Calculated properties

Within DFT-r2SCAN, the (001) surface of IrBi2 (C2/m) (5.8 Å film) (remark: doubtful: the cells may differ in a second way, such as a distortion that only some of them made, so their differences needn't come from the stated change) is found to have a specific surface energy of 0.46 J/m2.
Within HSE12s, tantalum incorporated on the hafnium sublattice (site 2 of 2) in Hf4ZnGeC2 (P-6m2, hexagonal) (1 in 16) is found to have a density of states within about 0.4 eV of the Fermi energy of 0.299 states/eV per atom.
Within DFT-HSE06, indium gallium arsenide (InGa6As7) (I-4m2, tetragonal) is found to have a calculated largest eigenvalue gap in the neighborhood of the Fermi level of 1.089 eV and a calculated HOMO-LUMO gap of 1.089 eV.
Within MACE-MPA-0 (machine-learned potential), a neutral hydrogen interstitial in palladium telluride (PdTe4) (P-1, triclinic) (30-atom cell, Pd-rich) (remark: doubtful: it includes the strain energy of another functional's geometry) is found to have an E_f of 0.36 eV.
Within HSE06+D3, a 2D sheet of vanadium cadmium bromide (V2CdBr6) (C2/m, monoclinic) (1 layer) (remark: not the ground state) is found to have an E_vac − E_CBM of 3.01 eV.
Within DFT (LDA), the (100) facet of Pd3Ag4 intermetallic (Immm, orthorhombic) (7.0 Å film) is found to have a density of states within about 0.2 eV of the Fermi energy of 0.510 states/eV per atom.
Within DFT-r2SCAN, gold incorporated on the palladium sublattice (site 1 of 3) in La2Pd4As3P (P-4m2, tetragonal) (1 in 16) is found to have a density of states within about 0.4 eV of the Fermi energy of 0.348 states/eV per atom.
The (010) surface of LaIrIn2 (Cmcm) (10.2 Å film) was studied in BEEF-vdW, where its density of states within about 0.2 eV of the Fermi energy equals 0.618 states/eV per atom.
Within revTPSS, gold incorporated on the indium sublattice in indium(III) arsenide (1 in 16) (remark: doubtful: it includes the strain energy of another functional's geometry) is found to have an energy of substitution of 1.52 eV.
Within DFT-HSE06, a film with its surfaces parallel to the (10-10) planes of barium monoxide (about 8 Å thick, with Ca for the outermost Ba) is found to have a calculated electronic band gap of 2.75 eV.
The (001) facet of magnesium hafnium antimonide (MgHfSb) (P4/nmm, tetragonal) (7.3 Å film) was studied in DFT-r2SCAN, where its work function equals 3.82 eV.
Al substituting for Ti in Ti2Ag (I4/mmm) (1 in 18) was studied in HSEsol, where its density of states within about 0.4 eV of the Fermi energy equals 0.412 states/eV per atom.
Within TM, tantalum cobalt boride (Ta2Co6B) (Fm-3m, cubic) (remark: doubtful: the average over energy may be far from the value at the Fermi level itself, and can even change the other way) is found to have a spin polarisation in the vicinity of the Fermi level of -23.73 %.
Within AM05, silicon incorporated on the indium sublattice (site 1 of 2) in ordered In0.5Al0.5N (Pmm2, orthorhombic) (1 in 12) (remark: doubtful: it includes the strain energy of another functional's geometry) is found to have an energy of substitution of -2.37 eV.
Within r2SCAN+rVV10, the (11-20) facet of MnPbTeO6 (P312, trigonal) (10.2 Å film) (remark: not the ground state; doubtful: it includes the strain energy of another functional's geometry) is found to have a specific surface energy of 1.30 J/m2.
Within DFT-PBEsol, cadmium incorporated on the magnesium sublattice in magnesium lanthanum iridium germanide (MgLa2Ir3Ge4) (P-4m2, tetragonal) (1 in 4) is found to have an energy of substitution of 0.50 eV.